First-principles data

| crystal | symmetry | method | magnetic moment [μB per atom] |
|---|---|---|---|
| Ba2LaAuO4(O2) | Pc, #7 | r²SCAN | 0.0 |
| Zn2AuInTe4 | I-42m, #121 | r²SCAN | 0.0 |
| GdWN3 | Pna21, #33 | r²SCAN | 0.0 |
| V2CP MAX phase | - | GGA-PBEsol | 0.0 |
| Hf3Al4C6 | R-3m, #166 | r²SCAN | 0.0 |
| HgIn2Te4 | I-42m, #121 | r2SCAN+rVV10 | 0.0 |
| Ba4Bi3HgO12 | R-3, #148 | r2SCAN+rVV10 | 0.0 |
| ZrNb3O6 | R-3 | HSE06 | 0.0 |